We ran r2SCAN shifted to the HSE06 gap on Dy3ONS2 [C2/m] (remark: 4f levels left out) and found that its onset of direct absorption at 1 per μm is 3.68 eV, its theoretical onset above band gap is 0.49 eV, its onset of direct absorption at 10 per μm is 4.01 eV, its direct absorption at 589 nm is 0.00 per μm and its efficiency of an ideal solar cell 0.5 μm thick by direct absorption is 0.8 %.

When Sc$_5$Sn$_2$Bi$_2$ [Cmce, no. 64] is calculated with r2SCAN meta-GGA, the field gradient Vzz (Sn) is 10.1 ×10²¹ V/m², the field gradient's asymmetry (Sn) is 0.09, the field gradient Vzz (Bi) is -11.1 ×10²¹ V/m², the field gradient's asymmetry (Bi) is 0.68, the quadrupole coupling size (Bi) is 114 MHz and the highest NQR line (Bi) is 18.2 MHz.